At the r²SCAN+rVV10 level, K(NH3)2NH2 (space group C2221) shows a nearest neighbours (N–H) of 1.02 Å and a nearest neighbours (K–N) of 2.77 Å. At the r²SCAN level, Hf2NiRh (space group P21/m) shows a nearest neighbours (Hf–Ni) of 2.64 Å and a nearest neighbours (Hf–Rh) of 2.69 Å. At the r²SCAN level, BaCa2MgSi2O8 (space group P-3m1) shows a nearest neighbours (Si–O) of 1.61 Å, a nearest neighbours (Mg–O) of 2.04 Å, a nearest neighbours (Ca–O) of 2.24 Å and a nearest neighbours (Ba–O) of 2.74 Å. According to r²SCAN+rVV10, (ClO2)RuF6 (space group P2/c) has a nearest neighbours (Cl–O) of 1.41 Å and a nearest neighbours (Ru–F) of 1.84 Å.